{"formula": "Al1 C1 O1 Sc1", "sg": "P6_3mc, no. 186", "xc": "PBEsol", "theoretical band gap [eV]": 1.2}